gas-phase reaction RhClF5 + HCl → RhCl2F4 + HF | transition-state theory with Eckart tunneling on r2SCAN-D4//ωB97X-D3(BJ) (remark: the same calculation in ωB97M-V missed its lab check on rates; in ωB97M-V at 300 °C it's limited by collisions, so only an upper bound; overstated, as the saddle lies below the reactants; another path may be far faster) | log10 of the rate constant in cm³ molecule⁻¹ s⁻¹ (100 °C, high-pressure limit) -15.9 | log10 of the rate constant in cm³ molecule⁻¹ s⁻¹ (200 °C, high-pressure limit) -15.1 | log10 of the rate constant in cm³ molecule⁻¹ s⁻¹ (300 °C, high-pressure limit) -14.5 | log10 of the rate constant in cm³ molecule⁻¹ s⁻¹ (400 °C, high-pressure limit) -14.1
clean (010) facet of β-Ga$_{2}$O$_{3}$, reaction Ga* + Hacac(g) → Ga(acac)* + H* (on O) at a top Ga atom (originally bonded to 3 O), 1.37 nm² cell | ωB97M-V//r2SCAN+rVV10 (remark: not checked against measurements; the surface is metastable, as it has a lower form) | reaction energy of the ligand's uptake -3.91 eV
hydroxyl-covered monoclinic HfO$_{2}$($\bar{1}$11) with OH densities of 2.3 nm⁻² (terminal) and 2.3 nm⁻² (bridging), O atom (bonded to C and Ti; one of 2 alike) of intact adsorbed Ti(OiPr)4, coverage 0.57 per nm² | r2SCAN+rVV10 | bond length O-C 1.41 Å | bond length O-Ti 1.82 Å | height above the adsorbate-free surface's top heavy atom 2.5 Å
a-Ga-Zn-O (cation ratio Ga:Zn = 5:1), H atom (of a hydroxyl; nearest O at 0.968 and 2.68 Å; its O has Ga at 1.89 Å (which has 4 O), Ga at 1.94 Å (4 O)) at interstitial H (charge +1; as a hydroxyl; nearest metals Ga at 2.5 Å, Ga at 2.6 Å, Ga at 3.1 Å, Ga at 3.4 Å and Ga at 3.5 Å) | r²SCAN (remark: such values missed their lab check, which had only other elements; a learned potential made the glass) | quadrupole coupling C_Q of ²H 0.292 MHz | field-gradient asymmetry η 0.09
3R-MoS$_{2}$, I$_\text{S}$, on the 3a site with 3 Mo neighbours at a mean 2.40 Å | HSE (remark: this method missed its lab check) | transition level above valence band (+1/0) 0.93 eV | transition level below conduction band (+1/0) 0.37 eV
aqueous Si(OH)F$_{2}$-OSiH$_{3}$ + OH⁻ reaction (Si–O cleavage, SiO$_{2}$ cluster model), no further explicit waters, etchant at 1 mol/L, associative path | r2SCAN-D4/SMD//B3LYP-D4 (remark: this method missed its lab check; the change with temperature is unreliable; with so few waters the barrier may be far off) | log10 of the Eyring rate per bond in s⁻¹ (80 °C, 1 mol/L of etchant) 2.3
cubic RuSi (Pm$\bar{3}$m), Zn$_\text{i}$ migration | optB86b-vdW on r2SCAN geometries (remark: not checked against measurements) | migration barrier (in all three dimensions) 0.78 eV | solution energy at the highest saddle (against bulk Zn) 6.93 eV
the reaction CCC* → C2* + C* on Ni(111) | optB88-vdW//rev-vdW-DF2 (remark: the same calculation in rev-vdW-DF2 missed its lab check; the surface itself rearranges) | activation barrier from the adsorbed reactant 1.46 eV
monoclinic ZrO$_{2}$ (P2$_{1}$/c), C$_\text{i}$, net spin 1 μB at charge -3 and 0 μB at charge -4, in a metastable form at charge -3 | HISS (remark: one charge is never the lowest (negative U); the same atoms are lower as another defect; such values missed their lab check) | vertical emission energy if radiative (electron capture at charge -3) 0.54 eV | vertical photoionization energy (electron release from charge -4) 3.36 eV
H-saturated diamond(111) with every topmost C atom capped by one H, etch step (*C)3CH + HF(g) → (*C)3CF + H2(g) (HF replacing H), 0.88 nm² cell | r2SCAN+rVV10 (remark: not checked against measurements) | adsorption energy before reaction (negative if bound) -0.13 eV | reaction energy (from the separated reactants to the separated products) 0.61 eV | reaction energy (from the separated reactants to the adsorbed products, before desorption) 0.57 eV | desorption energy of the gaseous product 0.05 eV
cubic BAs (F$\bar{4}$3m), Fe_B at the As core of the 30° Shockley partial dislocation, Burgers vector 1/6⟨112⟩, line along ⟨110⟩, glide plane (111), core structure: glide set, with its core atoms paired along the line, one defect per 13.5 Å of line | r²SCAN (remark: this method missed its lab check in Si; the core shifts or is rebuilt, so it depends on the defects' spacing) | binding energy to the dislocation (positive if they attract, charge 0) 1.31 eV
Si(100)-(2×1) with Br-saturated dimers (1 Br on each dimer Si), one impact of a neutral 25 eV Kr atom, incident along the normal, aimed at a point 0.1 Å from the highest Si atom, on a line that passes 0.77 Å from Br 2.1 Å above the top and 0.10 Å from Si at the top, slab at 0 K, depths below the host's highest atom, negative above it | r2SCAN molecular dynamics (remark: one trajectory, not a mean) | kinetic energy of the projectile (at 1.3 fs) 25.02 eV | kinetic energy of the projectile (at 9.8 fs) 24.97 eV | kinetic energy of the projectile (at 18.4 fs) 24.31 eV | kinetic energy of the projectile (at 27.3 fs) 20.18 eV | kinetic energy of the projectile (at 38.4 fs) 7.88 eV | kinetic energy of the projectile (at 41.3 fs) 5.98 eV
In-Ga-Zn oxide (amorphous, 5:1:3 metal atomic ratio), O atom (bonded to 3 In and 1 Zn; 2.68 Å from the defect) at an O vacancy holding one H (charge -1; as H on metal; the missing O was bonded to 2 In, 1 Ga and 1 Zn; nearest metals Ga at 1.8 Å, In at 2.1 Å, In at 2.2 Å, Zn at 2.2 Å and In at 3.5 Å) | r²SCAN (remark: not checked against measurements; a learned potential made the glass; it may ionize in a larger cell; metals trap two of the electrons, and in HSE06 such forms are almost never as stable as charge +1; without the cell's charged background, about 0.2 eV higher per unit of positive charge; with the core hole its sign may differ) | initial-state O 1s binding-energy shift (relative to its element's mean in the defect-free film) -0.29 eV | initial-state O 1s binding-energy shift (relative to the same atom without the defect) -0.14 eV
cubic NbC (Fm$\bar{3}$m), Au$_\text{Nb}$ | PBEsol on r2SCAN geometries (remark: not checked against measurements; the ideal crystal is unstable in this method) | solution energy (against bulk Au and bulk Nb) 6.80 eV
a single W adatom at a close-packed step of Nb(110) | transition-state theory on PBEsol (remark: the same calculation in r2SCAN+rVV10 missed its lab check on barriers; the adatom is metastable, as it's lower once it enters or rearranges the surface; the prefactor is assumed, and may be tenfold off) | rate per path of descending the step by exchange (25 °C) 3.3e+10 s⁻¹
amorphous Al2O3 on monolayer MoS2, S atom (bonded to 1 O at 1.51 Å and 3 Mo at 2.36 to 2.40 Å; 1.5 Å from the defect's centre; 1.4 Å into the monolayer MoS2 from the interface) at an O dangling bond (backed by two Al) (charge +1; 0.1 Å into the amorphous Al2O3 from the interface) in a stack | HSE06 on HSE06+D3(BJ) geometries (remark: one small model of the interface; includes a wider rearrangement of the stack; atoms move off their sites; the defect has rebonded away from its first site) | intrinsic-atomic-orbital (IAO) charge of S (ground state) 0.66 e
thermal atomic layer deposition of molybdenum on Mo(321) from Mo(ethylbenzene)2 with HCOOH as the co-reactant, doses: 10 Pa for 2 s then 100 Pa for 10 s, with 5 s purges, PhEt: ethylbenzene | a mean-field microkinetic model on r2SCAN+rVV10//rev-vdW-DF2 (worse than guessing on published processes) (remark: this model missed its lab check; every site acts as a step edge in the model; the precursor already loosens a ligand as it lands; the model has no sink for the precursor's carbon, so any that stays limits growth; saturation is unsure, as dense layers rebuild the surface; no growth of Mo, with solid C favoured; that may be false, as this functional puts deposition too far uphill) | net Mo growth per cycle (100 °C) 0.00 atoms/nm²
GaN, nearest-neighbor Cd$_\text{Ga}$–Vac$_\text{N}$ pair, charge +1, spin 1/2, about Cs symmetry, nucleus: Cd with 3 N at 2.17 to 2.18 Å, part of the defect and with the most spin | DD-PBE0 on HSE06 geometries (remark: this charge is never the stable one) | net spin on the atom (in its Voronoi cell) 0.169 electrons
0.25 ML O(hcp)/Ru(0001)-(2×2), surface Ru atom (bonded to H and 9 Ru, and to Si of the adsorbate; 1.2 Å below the adsorbate-free surface's top heavy atom) beside intact adsorbed SiH2(NMe2)2, coverage 0.99 per nm² | r2SCAN on r2SCAN+rVV10 geometries (remark: at best metastable, as a reacted form is lower; a bond of the surface opens) | Bader charge of Ru (ground state) -0.03 e | Bader charge of Ru (with the core hole, counting its charge) -0.33 e
added Mn atom in a-Si$_{3}$N$_{4}$, charge 0, mean over cells' lowest sites | r²SCAN (remark: this method missed its lab check; a learned potential made the glass; the guest binds to a flaw of the glass in some cells) | distance from Mn to its nearest atom 2.01 Å
orthorhombic PdSi (Pnma), free-standing wire, 0.99 nm across and running along [010],, 18 atoms per repeat, as Pd9Si9 | RPBE on rescaled r2SCAN geometries (remark: not checked against measurements) | excess energy over the bulk crystal (0 K) 0.492 eV/atom | excess energy per nominal surface area (0 K) 1.29 J/m²
bixbyite In$_{2}$O$_{3}$ (Ia$\bar{3}$), nearest-neighbor N$_\text{O}$–Vac$_\text{In}$ pair, charge 0, spin 1, on the In site with 6 O at a mean 2.19 Å, about C1 symmetry, nucleus: In with 5 O at 2.10 to 2.20 Å and 1 N at 2.54 Å, 2.54 Å from the atom with the most spin | PBEsol on HSE06 geometries (remark: the isotropic part lacks core polarization) | isotropic ¹¹⁵In hyperfine coupling a 92.7 MHz | axial ¹¹⁵In hyperfine coupling b (A∥ = a + 2b) 9.94 MHz
HfZrO$_{4}$ (P2$_{1}$), Ba$_\text{Hf}$, an ordered alloy, with the pure elements as reservoirs | HSE (remark: a hybrid suits this metal reservoir poorly; not checked against measurements) | formation energy with Fermi level in mid gap 6.03 eV | most stable charge with Fermi level in mid gap -2 e | formation energy with Fermi level at valence band top (charge 0) 8.55 eV | formation energy with Fermi level at valence band top (charge -2) 11.76 eV
aqueous Si(OSiH$_{3}$)F$_{2}$-OSiH$_{3}$ + F⁻ reaction (Si–O cleavage, SiO$_{2}$ cluster model), 1 further explicit water, etchant at 1 mol/L, associative path | ωB97M-V/SMD//B3LYP-D4 (remark: this method missed its lab check; in ωB97M-V/SMD it lies below a neighboring minimum, so is no barrier from that side; with so few waters the separated reactants lie too high, so the etchant seems too reactive) | Gibbs energy of the second transition state relative to the separated reactants (Si-O forms, 25 °C) -25.9 kJ/mol